DFT results

- α-cristobalite SiO2(101) with 4.9 single silanols per nm², band of the bend of CH bonded to two C (the 5th highest in wavenumber of 8 such; one mode per cell) at the reacting site after the step O-H* + SiPh(OMe)3 → O-SiPh(OMe)2* + MeOH, 1.6 nm² cell: rev-vdW-DF2 (remark: not checked against measurements; the product may have lower forms) infrared intensity (per cell, field normal to the surface) 0.0 km/mol